| Compound | System | Method | Remark | Result |
|---|---|---|---|---|
| amorphous SiO2 with 4.1 OH per nm² | reaction [C5H9O2]* + MoCl5 → Cl* + [C5H9O2]MoCl4 at a full inhibitor layer of pivalic acid (bound by tBuCOOH + OH* → C5H9O2* + H2O; 2.8 per nm²), less one molecule per cell,, 1.45 nm² cell, gas at 10 Pa | transition-state theory on HSE06-D3(BJ)//r2SCAN+rVV10 | not checked against measurements; a higher saddle may lie on the way; an unconfirmed saddle; one patch of a glass that a learned potential made; the slab has a lower form; with estimated vibrations | log10 of the net rate per site in s⁻¹, ignoring competing reactions (250 °C) -13.2; log10 of the net rate per site in s⁻¹, ignoring competing reactions (400 °C) -10.4; log10 of the net rate per site in s⁻¹, ignoring competing reactions (550 °C) -8.5 |
| clean (110) surface of tungsten | reaction Hf(NMe2)4 → Hf(NMe2)3* + NMe2* (Hf(NMe2)4 = tetrakis(dimethylamido)hafnium) at a full inhibitor layer of 1-hexyne (bound by BuCCH → C6H9* + ½ H2; 5.4 per nm²), less one molecule per cell,, 1.48 nm² cell, gas at 10 Pa | transition-state theory on optB88-vdW//r2SCAN+rVV10 | not checked against measurements; from a constrained structure, not a true saddle; the final products' energy is unknown; with estimated vibrations | log10 of the net rate per site in s⁻¹, ignoring competing reactions (150 °C) -54.1; log10 of the net rate per site in s⁻¹, ignoring competing reactions (250 °C) -45.1; log10 of the net rate per site in s⁻¹, ignoring competing reactions (350 °C) -39.0 |
| clean (0001) surface of ruthenium | reaction MoO2Cl2 → MoO2Cl* + Cl* at a full inhibitor layer of (dimethylamino)trimethylsilane (bound by SiMe3(NMe2) → SiC5H14N* + ½ H2; 1.9 per nm²), 1.57 nm² cell, gas at 10 Pa | transition-state theory on r2SCAN+rVV10 | not checked against measurements; a lower path may exist; from a constrained structure, not a true saddle; the inhibitors move aside, over an unknown barrier; the rate leaves out the wait in a deeper state, so may be far too fast; the top may be a constrained point on the way into the layer; with estimated vibrations | log10 of the net rate per site in s⁻¹, ignoring competing reactions (250 °C) 4.2; log10 of the net rate per site in s⁻¹, ignoring competing reactions (400 °C) 3.8; log10 of the net rate per site in s⁻¹, ignoring competing reactions (550 °C) 3.2 |
| amorphous Al2O3 with 7.2 OH per nm² | reaction O-H* + WF6 → O-WF5* + HF, 1.11 nm² cell, gas at 10 Pa | transition-state theory on rev-vdW-DF2//r2SCAN+rVV10 | this method missed its lab check on sticking probabilities; a higher saddle may lie on the way; includes a surface proton's move; one patch of a glass that a learned potential made; other bonds change too; the slab has a lower form | log10 of the net rate per site in s⁻¹, ignoring competing reactions (150 °C) 3.0; log10 of the net rate per site in s⁻¹, ignoring competing reactions (250 °C) 3.1; log10 of the net rate per site in s⁻¹, ignoring competing reactions (350 °C) 2.5; log10 of the net rate per site in s⁻¹, ignoring competing reactions (450 °C) 2.1 |
| amorphous HfO2 surface with an OH density of 6.7 nm⁻² | reaction O-H* + Hf(MeCp)2Me2 → O-Hf(MeCp)2Me* + CH4 (Hf(MeCp)2Me2 = dimethylbis(methylcyclopentadienyl)hafnium), 1.19 nm² cell, gas at 10 Pa | transition-state theory on ωB97M-V//r2SCAN+rVV10 | r2SCAN+rVV10 missed its lab check on sticking probabilities; a higher saddle may lie on the way; an approximate top, which may be no true saddle; crowded by its periodic images; one patch of a glass that a learned potential made | log10 of the net rate per site in s⁻¹, ignoring competing reactions (150 °C) -1.6; log10 of the net rate per site in s⁻¹, ignoring competing reactions (250 °C) 0.5; log10 of the net rate per site in s⁻¹, ignoring competing reactions (350 °C) 0.1; log10 of the net rate per site in s⁻¹, ignoring competing reactions (450 °C) -0.3 |
| non-crystalline Si3N4 with 4.3 surface NH2 and 4.3 surface NH per square nanometer | reaction N-H* + Mo(NMe2)4 → N-Mo(NMe2)3* + HNMe2 (Mo(NMe2)4 = tetrakis(dimethylamido)molybdenum) at a full inhibitor layer of acetylacetone (enol) (bound by Hacac + NH2* → C5H7O2* + NH3; 3.4 per nm²), 1.16 nm² cell, gas at 10 Pa | transition-state theory on rev-vdW-DF2//r2SCAN+rVV10 | not checked against measurements; from a constrained structure, not a true saddle; its edge-sharing tetrahedra may be unusually reactive; its electronic state is in doubt; one patch of a glass that a learned potential made; the final products' energy is unknown; the slab has a lower form; with estimated vibrations | log10 of the net rate per site in s⁻¹, ignoring competing reactions (150 °C) -80.8; log10 of the net rate per site in s⁻¹, ignoring competing reactions (250 °C) -65.9; log10 of the net rate per site in s⁻¹, ignoring competing reactions (350 °C) -55.7 |